DFT results

formula, symmetry, system, theory, remark, result
Mo₂O₈Zr, C2/m, strained +3.38% in shear between [100] and [010], PET-OMat-S+D3(BJ) (machine-learned potential), -, lowest zone-center optical phonon frequency (negative if imaginary) 68.06 1/cm
CuPt4, I4/m, -0.8% biaxial strain in the (001) plane, r²SCAN, -, lowest zone-center optical phonon frequency (negative if imaginary) 100.7 1/cm
CaCo2SiP, I4mm, -, HSE06, -, lowest zone-center optical phonon frequency (negative if imaginary) 221.0 1/cm
BrI₂Sc, C2/m, -, r2SCAN+D3(BJ), -, lowest zone-center optical phonon frequency (negative if imaginary) 33.12 1/cm
AsB₃PSb, P3m1, at 2 GPa, PBEsol, -, "lowest zone-center optical phonon frequency (negative if imaginary) 101.1 1/cm; Tr(κL)/3 at 300 K 205.5 W/(m·K); in-plane (⊥ c) lattice thermal conductivity at 300 K 252.1 W/(m·K); κL,c(300 K) 112.3 W/(m·K); directionally averaged lattice thermal conductivity at 300 K without isotope scattering 239.2 W/(m·K)"
MnFe2, Cmcm, -2.4% biaxial strain in the (100) plane, PET-OMat-S (machine-learned potential), -, lowest zone-center optical phonon frequency (negative if imaginary) 168.9 1/cm
Br₂GdI, Cmcm, -, PBEsol, -, lowest zone-center optical phonon frequency (negative if imaginary) 48.95 1/cm
Au2CuSn, R3m, -, r²SCAN, -, lowest zone-center optical phonon frequency (negative if imaginary) 73.85 1/cm
AgMgPtZr, F-43m, -, PBEsol, -, lowest zone-center optical phonon frequency (negative if imaginary) 74.03 1/cm; electron-phonon mass enhancement parameter λ 0.712; conduction-electron mean free path at 300 K 2.767 nm
Br₂IIn, C2/m, -, rVV10, -, lowest zone-center optical phonon frequency (negative if imaginary) 14.28 1/cm
hexagonal OZr, P-62m, -, PET-MAD-S 1.6 (machine-learned potential), -, lowest zone-center optical phonon frequency (negative if imaginary) 196.7 1/cm
As₄GaIn₄P, R3m, +3% biaxial strain parallel to (0001), r²SCAN, -, lowest zone-center optical phonon frequency (negative if imaginary) 35.38 1/cm
EuILa₂O₄, P4/mmm, -, MACE-MPA-0 (machine-learned potential), -, lowest zone-center optical phonon frequency (negative if imaginary) 24.60 1/cm
MgCdSn2As4, I-4, -, r²SCAN, -, "lowest zone-center optical phonon frequency (negative if imaginary) 54.43 1/cm; Tr(κL)/3 at 300 K 8.492 W/(m·K); in-plane (⊥ c) lattice thermal conductivity at 300 K 8.392 W/(m·K); κL,c(300 K) 8.692 W/(m·K); directionally averaged lattice thermal conductivity at 300 K without isotope scattering 8.639 W/(m·K)"
HgO, P3₂21, +1.5% biaxial strain parallel to (11-20), BLYP+D3, -, lowest zone-center optical phonon frequency (negative if imaginary) 42.39 1/cm
Cl₆GeK₂Sr, R3, -, PBEsol, -, lowest zone-center optical phonon frequency (negative if imaginary) 57.61 1/cm; mean clamped-ion dielectric constant 3.112; orientationally averaged refractive index in the long-wavelength limit 1.764; birefringence Δn (ne − no) -0.008
CdHgS₄Zn₂, R3m, -, HSE06, -, lowest zone-center optical phonon frequency (negative if imaginary) 30.05 1/cm
CuMn₄Pd₃, P4/mmm, -, PET-OMat-S (machine-learned potential), not the ground state, lowest zone-center optical phonon frequency (negative if imaginary) 72.90 1/cm
Li2TlAsBr6, R-3, -, r²SCAN, -, lowest zone-center optical phonon frequency (negative if imaginary) 30.62 1/cm
H₆IrPbRb, F-43m, -, LC-ωPBE, -, lowest zone-center optical phonon frequency (negative if imaginary) 28.53 1/cm
LiS₈, P-1, at 1.5 GPa, r2SCAN+D3(BJ), -, lowest zone-center optical phonon frequency (negative if imaginary) -25.52 1/cm
RbScTe₂, P6₃/mmc, -, LDA, -, lowest zone-center optical phonon frequency (negative if imaginary) 34.77 1/cm
Fe₂MnRu, I4/mmm, -, optPBE-vdW, -, lowest zone-center optical phonon frequency (negative if imaginary) 120.0 1/cm
Cl₄K₂S, I4/mmm, -, HSE06, -, lowest zone-center optical phonon frequency (negative if imaginary) 55.27 1/cm